DFT results

Within DFT (PBEsol), HgCd₃S₄ (space group P4̄m2) is found to have a ΔEf of -0.5 eV/atom.

Within r2SCAN meta-GGA, Zr₃HfSi₄ (space group Pm) is found to have a theoretical Eg of 0.0 eV.

CaMgPH (space group P4/nmm) was studied in LDA (VWN), where its electron effective mass equals 0.39 m0.

Within SCAN, Rh₃AsP (space group I2₁2₁2₁) (remark: doubtful: it includes the strain energy of another functional's geometry) is found to have a ΔEf of -0.6 eV/atom.

Within HSE06 hybrid DFT, Al₄PAs₃ (space group R3m) (at 6 GPa) is found to have a theoretical Eg of 1.9 eV.

CdHgS2 (space group I-42d) was studied in MACE-MPA-0 (machine-learned potential), where its ΔEf equals -0.4 eV/atom.

Within PET-OMat-S (machine-learned potential), K₂TeBr₄I₂ (space group I4/m) is found to have a volume per atom of 40 A^3/atom.

PF₃ (space group Ama2) (at 2 GPa) was studied in SCAN+rVV10, where its theoretical Eg (direct) equals 6.200 eV.

Within rVV10, Mo₂S₃Se (space group Pm) is found to have a lowest q = 0 optical phonon frequency ν_opt (minus sign if imaginary) of 121.4 cm-1.

Within HSE06 hybrid DFT, Pb2CdSn2S5 (space group R-3m) (+1.5% biaxial strain in the (0001) plane) is found to have a theoretical Eg (direct) of 0.670 eV.

YGaSi2O7 (space group C2) was studied in PET-OMAD-S (machine-learned potential), where its volume per atom equals 11 A^3/atom.

Within r2SCAN meta-GGA, Pb₂ScNbO₆ (space group R3̄) is found to have a volume per atom of 13 A^3/atom.

Rb₂ZnCl₂Br₂ (space group I4/mmm) was studied in HSE06 hybrid DFT, where its theoretical Eg equals 4.1 eV.

Within DFT (PBEsol), Ag₂GeMoN₄ (space group I4̄) is found to have a lowest q = 0 optical phonon frequency ν_opt (minus sign if imaginary) of 49.98 cm-1.

Within HSE06 hybrid DFT, Ba₃Lu₂O₇ (space group I4/mmm) is found to have a volume per atom of 17 A^3/atom.

Within r2SCAN meta-GGA, CoRu₇ (space group Fm3̄m) is found to have a volume per atom of 13 A^3/atom.